## bixbyite indium sesquioxide, vacancy–Si defect pair (V_{In}–Si_{In}), q = -2, point group C1
PBEsol at r2SCAN's lattice results
mean distance from Si to 4 O neighbours (for the defect's Si): 1.685 Å